Within GGA-PBEsol, rhombohedral Y2CoNiO6 (R-3) (remark: doubtful: the moment doesn't fit the electron count, so bands are partly filled on this k-mesh) is found to have a density of states N(E) averaged over approximately EF ± 0.4 eV of 0.569 states/eV per atom, a spin polarisation near the Fermi level of -13.56 % and a largest local magnetic moment (spin contribution) of 0.594 μB.

A neutral Mg monovacancy (next to 4 S) in trigonal MgZn2S2Se (P3m1) (supercell size: 48 atoms) was studied in GGA-PBEsol (remark: doubtful: the moment doesn't fit the electron count, so bands are partly filled on this k-mesh), where its total spin magnetic moment of the cell equals 1.556 μB and its largest local magnetic moment (spin contribution) equals 0.218 μB.